Computed values

Task: estimate the MACE-MPA-0 (machine-learned potential) result for Ta3WGe3 (R3m) (remark: without LO-TO splitting).
Answer: highest zone-center phonon 165 cm⁻¹

Q: What does GGA-PBEsol give for KScTe<sub>2</sub> (#166) (in the unit cell of RbScTe<sub>2</sub>)?
A: The mean distance to the nearest neighbour is 3.096 Å and the mean distance from the K site to its 6 nearest neighbours is 3.542 Å.

Task: estimate the SevenNet-l3i5 (machine-learned potential) result for S<sub>3</sub>SnSr<sub>2</sub> (#12).
Answer: volume 27.4 Å³ per atom

Q: What does HSE give for AsB<sub>8</sub>P<sub>6</sub>Sb (#38) (-2.4% uniaxial deformation along [001])?
A: The volume is 12.3 Å³ per atom.

Task: estimate the HSE result for CsCuO (I4/mmm).
Answer: theoretical band gap 2.48 eV

Task: estimate the r²SCAN+rVV10 result for PdGeTe3 (C2/m).
Answer: theoretical band gap 0.25 eV

Task: estimate the DFT-LDA result for O<sub>8</sub>Ti<sub>2</sub>VW (#10).
Answer: theoretical band gap 0.00 eV

Task: estimate the r²SCAN result for MgZnZr (#129) (remark: doubtful).
Answer: shear modulus (Hill average) 45.67 GPa, Poisson's ratio (Hill average) 0.233, longitudinal speed of sound in a polycrystal 5.053 km/s, transverse speed of sound in a polycrystal 2.983 km/s and elastic Debye temperature 365.5 K

Q: What does r²SCAN give for Li4OBr2 (I4/mmm)?
A: The volume is 14.9 Å³ per atom.

Q: What does SevenNet-0 (machine-learned potential) give for GeSi<sub>3</sub>Sn<sub>4</sub> (#8) (under biaxial strain of -0.8% in the (001) plane)?
A: The energy relative to the unstrained cell is 0.643 meV/atom and the mean in-plane stress, positive in tension is -0.457 GPa.

Task: estimate the HSE06+D3(BJ) result for α-tetrathiafulvalene (C6H4S4) (P21/c).
Answer: theoretical band gap 2.19 eV

Task: estimate the MACE-MPA-0 (machine-learned potential) result for CaNiF6 (R-3) (+3.6% biaxial strain in the (11-20) plane, other dimensions held).
Answer: energy relative to the unstrained cell 5.453 meV/atom and mean in-plane stress, positive in tension 1.621 GPa

Task: estimate the HSE result for Al<sub>5</sub>PdY (#123) (+0.5% uniaxial deformation along [100]).
Answer: volume 18.2 Å³ per atom

Task: estimate the GGA-PBEsol result for chalcopyrite CuGaS<sub>2</sub> (#122) (+1.5% uniaxial deformation along [100]).
Answer: theoretical band gap 0.82 eV
In the lab, unstrained CuGaS2 (I-42d) shows a band gap of 2.43 eV.

Task: estimate the r²SCAN result for HgMgS2 (R3m) (remark: without LO-TO splitting).
Answer: highest zone-center phonon 333 cm⁻¹

Task: estimate the sX-LDA result for S<sub>2</sub>Se<sub>5</sub>TeZr<sub>4</sub> (#156) (under biaxial strain of -0.75% in the (0001) plane).
Answer: density of states within about 0.4 eV of the Fermi level 0.172 states/eV per atom